First-principles data

YCoO3 (R-3c) / PBEsol / unit-cell parameter a 5.329 angstrom / lattice parameter c 12.14 angstrom / mass per unit volume 6.535 g cm⁻³ / nearest-neighbor distance averaged over all atoms 1.959 angstrom / minimum interatomic distance 1.899 angstrom
PbSi₄C₅ (I4̄, tetragonal) / r2SCAN / unit-cell parameter a 7.136 angstrom / lattice parameter c 4.539 angstrom
CdPtHf₄ (C2/m, monoclinic) / PBE / unit-cell parameter a 11.95 angstrom / unit-cell edge length b 3.288 angstrom / lattice parameter c 6.564 angstrom / mass per unit volume 13.65 g cm⁻³ / nearest-neighbor distance averaged over all atoms 2.948 angstrom / interaxial angle β in the conventional cell 105.4 deg
ScBN₂ (C2/m, monoclinic) / PBE / unit-cell parameter a 11.20 angstrom / unit-cell edge length b 2.703 angstrom / lattice parameter c 5.506 angstrom / mass per unit volume 3.702 g cm⁻³ / nearest-neighbor distance averaged over all atoms 1.653 angstrom / interaxial angle β in the conventional cell 115.6 deg
TaS₄ (P4/mcc, tetragonal) / r2SCAN / unit-cell parameter a 5.537 angstrom / lattice parameter c 6.154 angstrom / mass per unit volume 5.443 g cm⁻³ / nearest-neighbor distance averaged over all atoms 2.258 angstrom / mean interatomic distance between tantalum and its 8 nearest neighbouring atoms 2.559 angstrom
Al₄Sb₃As (P4̄3m, cubic) / PBEsol / unit-cell parameter a 6.047 angstrom
AlIn₄P₂As₃ (I4̄m2, tetragonal) / PBEsol / unit-cell parameter a 4.186 angstrom / lattice parameter c 29.55 angstrom / mass per unit volume 4.956 g cm⁻³ / nearest-neighbor distance averaged over all atoms 2.537 angstrom / minimum interatomic distance 2.481 angstrom
PtTiSi (Pnma, orthorhombic), As_Si, 25% As doping / r2SCAN / unit-cell parameter a 6.387 angstrom / unit-cell edge length b 3.818 angstrom / lattice parameter c 7.399 angstrom / average nearest-neighbor distance at the 9-coordinate dopant site 2.639 angstrom / atomic volume change ΔΩ/Ω0 1.787 %